Computed values

Na₂SrSe₂ (space group P3̄m1, trigonal), ε_biax = +2% in the (112̄0) plane, all other strains zero by r2SCAN0 → calculated smallest direct gap 4.189 eV
HfSnPtSe₆ (space group R3, rhombohedral), under an applied pressure of 1 GPa by TM → calculated smallest direct gap 1.242 eV
ordered AlP₀.₅As₀.₅ (space group R3̄m, rhombohedral) by HSE06 hybrid DFT → calculated smallest direct gap 1.253 eV
C18H16Cl2N4O2Te2 (space group P-1) by HSE06+D3 → calculated smallest direct gap 2.395 eV, hole mass (harmonic mean over directions) 2.525 m_e